Computed values

hydroxylated m-HfO2(-111) slab with 2.3 singly coordinated and 2.3 bridge-bonded OH groups per nm² of surface, surface O atom (bonded to H and Hf, and to Ga of the adsorbate; 0.1 Å above the adsorbate-free surface's top heavy atom) beside the adsorbed product of the step O-GaEt2* + H2O → O-GaEt(OH)* + C2H6 (earlier: GaEt3 binds at O-H and loses Et as C2H6), 0.76 nm⁻² coverage
functional: r²SCAN ΔSCF on r²SCAN+rVV10 geometries
remark: its lab check passed, but had no case like this; the product may have lower forms
O 1s BE (vs. E_vac of the adsorbate-free surface, one-point calibration to experiment): 537.36 eV
ΔBE(O 1s) vs. the substrate peak: 2.16 eV
initial-state part of BE(O 1s) − BE(substrate O 1s): 1.06 eV
relaxation contribution to the O 1s chemical shift with respect to the substrate peak: 1.10 eV

α-cristobalite SiO2(101) with 4.9 OCH3 per nm², surface O atom (bonded to 2 Si, and to Hf of the adsorbate; 2.2 Å below the adsorbate-free surface's top heavy atom) beside intact adsorbed HfCl4, coverage 0.61 per nm²
functional: PBEsol ΔSCF on r²SCAN+rVV10 geometries
remark: its lab check passed, but had no case like this
O 1s BE (vs. E_vac of the adsorbate-free surface, one-point calibration to experiment): 537.67 eV
ΔBE(O 1s) vs. the substrate peak: 0.80 eV

hydroxyl-covered monoclinic ZrO2(-111) with a bridging OH density of 4.5 × 10¹⁴ cm⁻², surface O atom (bonded to 3 Zr, and to Zr of the adsorbate; 1.0 Å below the adsorbate-free surface's top heavy atom; one of 2 alike) beside the adsorbed product of the step O-H* + O-Zr(NMe2)3* → (O)2Zr(NMe2)2* + HNMe2 (earlier: Zr(NMe2)4 binds at O-H and loses NMe2 as HNMe2), 0.75 nm⁻² coverage
functional: PBEsol ΔSCF on r²SCAN+rVV10 geometries
remark: its lab check passed, but had no case like this; the product may have lower forms
O 1s BE (vs. E_vac of the adsorbate-free surface, one-point calibration to experiment): 534.44 eV
ΔBE(O 1s) vs. the substrate peak: -0.39 eV